DFT results

Task: estimate the DFT-PBEsol result for a 2D sheet of TiSSe (on the lattice of HfSSe).
Answer: E_vac − E_CBM 5.49 eV

Task: estimate the revPBE result for a 2D sheet of Ga3TeSeS.
Answer: E_vac − E_CBM 3.71 eV

Q: What does DFT-PBEsol give for a 2D sheet of GeBi2Te4 (-0.8% biaxial strain in its plane) (remark: doubtful)?
A: The E_vac − E_CBM is 4.67 eV.

Task: estimate the DFT (r2SCAN) result for a 2D sheet of MoSSe (+3% biaxial strain in its plane) (remark: doubtful).
Answer: E_vac − E_CBM 4.48 eV

Task: estimate the r2SCAN+rVV10 result for a 2D sheet of SnSc2Se4 (remark: doubtful).
Answer: E_vac − E_CBM 4.98 eV

Q: What does HSE06@PBE give for a 2D sheet of Sb2SeTe2 (remark: doubtful)?
A: The E_vac − E_CBM is 4.36 eV.

Task: estimate the HSE06@PBE result for a sheet of In2GaSe3 (+0.5% uniaxial strain along a shortest lattice vector).
Answer: E_vac − E_CBM 3.88 eV

Q: What does DFT (r2SCAN) give for a sheet of VS2?
A: The E_vac − E_CBM is 5.79 eV.

Task: estimate the DFT (r2SCAN) result for a 2D sheet of ordered W0.5Mo0.5Te2 (+2% biaxial strain in its plane).
Answer: E_vac − E_CBM 4.11 eV

Task: estimate the DFT-PBEsol result for a 2D sheet of ordered ZnSe0.75Te0.25 (remark: doubtful).
Answer: E_vac − E_CBM 3.68 eV

Q: What does DFT (LDA) give for a 2D sheet of MoS2 (-0.8% uniaxial strain in its plane, at right angles to a shortest lattice vector)?
A: The E_vac − E_CBM is 4.17 eV.

Q: What does DFT (LDA) give for a 2D sheet of SnPbSSe (-0.75% biaxial strain in its plane) (remark: doubtful)?
A: The E_vac − E_CBM is 3.64 eV.

Task: estimate the rSCAN result for a 2D sheet of SnSb2S2Te2 (+2% biaxial strain in its plane) (remark: doubtful).
Answer: E_vac − E_CBM 5.04 eV

Q: What does r2SCAN+rVV10 give for a 2D sheet of ordered W0.5Mo0.5O2?
A: The E_vac − E_CBM is 5.63 eV.

Task: estimate the PBEsol+D3(BJ) result for a 2D sheet of SnSSe (-0.75% uniaxial strain in its plane, at right angles to a shortest lattice vector) (remark: doubtful).
Answer: E_vac − E_CBM 5.54 eV

Task: estimate the HSE06@PBE result for a 2D sheet of ordered SiAs0.5P0.5 (-2% biaxial strain in its plane).
Answer: E_vac − E_CBM 3.42 eV

Task: estimate the DFT (r2SCAN) result for a 2D sheet of Bi3AsSe6 (+4.8% uniaxial strain along a shortest lattice vector) (remark: doubtful).
Answer: E_vac − E_CBM 5.49 eV

Task: estimate the PBE+D3(BJ) result for a 2D sheet of BeSiCS (remark: doubtful).
Answer: E_vac − E_CBM 4.09 eV

Q: What does DFT (LDA) give for a 2D sheet of ordered InTe0.5Se0.5 (+1% biaxial strain in its plane)?
A: The E_vac − E_CBM is 4.16 eV.

Q: What does DFT-PBEsol give for a 2D sheet of SnSe?
A: The E_vac − E_CBM is 3.52 eV.

Q: What does DFT-PBE give for a sheet of BiVBr6 (+2% uniaxial strain along a shortest lattice vector)?
A: The E_vac − E_CBM is 5.74 eV.

Task: estimate the DFT (r2SCAN) result for a 2D sheet of Hf2TeSeS2 (+1.5% biaxial strain in its plane).
Answer: E_vac − E_CBM 4.88 eV

Q: What does HSE06@PBE give for a 2D sheet of GaS (+1% uniaxial strain in its plane, at right angles to a shortest lattice vector)?
A: The E_vac − E_CBM is 3.64 eV.

Task: estimate the PBE+D3(BJ) result for a 2D sheet of ordered Sb2S1.5Te1.5 (+0.5% biaxial strain in its plane) (remark: doubtful).
Answer: E_vac − E_CBM 5.06 eV